With r²SCAN (VASP), we obtain for O2 on Re(0001) precovered with 1/4 ML O (remark: may be unconverged) a work function prior to adsorption of O2 of 5.21 eV.